crystal; symmetry; functional; result
Au₂Al₃Si₅; P3, trigonal; DFT-r2SCAN; "theoretical density 5.29 g/cm³; energy above the convex hull of competing phases 80 meV/atom; cohesive energy E_c 4.24 eV atom⁻¹; DOS at E_F 0.19 per eV per atom"
GeV₂O₄; Fd3̄m, cubic; DFT-r2SCAN; "theoretical density 5.35 g/cm³; energy above the convex hull of competing phases 155 meV/atom; cohesive energy E_c 5.65 eV atom⁻¹"
GeTaN₃; C2/m, monoclinic; DFT-r2SCAN; "theoretical density 7.79 g/cm³; energy above the convex hull of competing phases 80 meV/atom; cohesive energy E_c 5.92 eV atom⁻¹"
Y₂TiN₂; Pnma, orthorhombic; DFT-r2SCAN; "theoretical density 5.36 g/cm³; energy above the convex hull of competing phases 85 meV/atom; cohesive energy E_c 6.03 eV atom⁻¹; DOS at E_F 0.43 per eV per atom"
SrCa₂BiN; P4/mmm, tetragonal; DFT-r2SCAN; "theoretical density 5.17 g/cm³; cohesive energy E_c 3.75 eV atom⁻¹"
SiSeF8; P3; r2SCAN+rVV10; "theoretical density 2.97 g/cm³; energy above the convex hull of competing phases -10 meV/atom; cohesive energy E_c 4.09 eV atom⁻¹"
ScCo₆In₄Ga₂; P6/mmm, hexagonal; DFT-PBEsol; "theoretical density 8.74 g/cm³; energy above the convex hull of competing phases 56 meV/atom; DOS at E_F 1.41 per eV per atom"
BiHg4GaS4; F-43m; r2SCAN+rVV10; "theoretical density 5.77 g/cm³; energy above the convex hull of competing phases 313 meV/atom; cohesive energy E_c 2.15 eV atom⁻¹; DOS at E_F 0.02 per eV per atom"
La₂FeGe₄; Amm2, orthorhombic; DFT-r2SCAN; "theoretical density 6.62 g/cm³; energy above the convex hull of competing phases 40 meV/atom; cohesive energy E_c 4.63 eV atom⁻¹; DOS at E_F 0.45 per eV per atom"
Ca₂Mn₂C₃; C2/m, monoclinic; DFT-r2SCAN; "theoretical density 3.94 g/cm³; energy above the convex hull of competing phases 108 meV/atom; cohesive energy E_c 4.87 eV atom⁻¹; DOS at E_F 0.39 per eV per atom"
Li5(B2H7)2(BH4)3; P21/c; DFT-r2SCAN; "theoretical density 0.72 g/cm³; energy above the convex hull of competing phases 29 meV/atom; cohesive energy E_c 3.24 eV atom⁻¹"
MnRuO₃(SO₄); P3̄, trigonal; r2SCAN+U+rVV10; "theoretical density 4.60 g/cm³; energy above the convex hull of competing phases 100 meV/atom; DOS at E_F 0.05 per eV per atom"
SrLa₂MnO₆; Cmcm, orthorhombic; r2SCAN+U; "theoretical density 5.78 g/cm³; energy above the convex hull of competing phases 50 meV/atom"
Y₈Si; C2/m, monoclinic; DFT-r2SCAN; "theoretical density 4.36 g/cm³; energy above the convex hull of competing phases 49 meV/atom; cohesive energy E_c 4.36 eV atom⁻¹; DOS at E_F 0.78 per eV per atom"
Ca₃LaCo₄N₄; P4̄2m, tetragonal; DFT-r2SCAN; "theoretical density 4.97 g/cm³; energy above the convex hull of competing phases 49 meV/atom; cohesive energy E_c 4.76 eV atom⁻¹; DOS at E_F 0.40 per eV per atom"
Mn₃MoN₄; I4̄3m, cubic; DFT-r2SCAN; "theoretical density 6.93 g/cm³; energy above the convex hull of competing phases 99 meV/atom; cohesive energy E_c 4.83 eV atom⁻¹; DOS at E_F 0.27 per eV per atom"